Computed values

compound  space group  method  upshift of the highest-wavenumber Raman line at 1% compressive linear strain [cm⁻¹]
BeAlRhSe4  Imma  r²SCAN  25.1